DFT results

Compound & Symmetry & Case & Method & Remark & Result \\
\hline
rhombohedral Nb$_4$Se$_3$ & R-3m & - & PBE & - & density of states within about 0.2 eV of the Fermi level 0.836 states/eV per atom \\
trigonal GeBi$_4$Te$_7$ & P-3m1 & P = 3 GPa & GFN1-xTB (tight binding) & - & volume 27.8 Å³/atom \\
monoclinic Ga$_2$PAs & Cm & - & PBE & - & electron effective mass 0.05 m_e \\
orthorhombic HFeSe$_2$ & Pnnm & - & PW91 & doubtful & density of states within about 0.2 eV of the Fermi level 0.458 states/eV per atom \\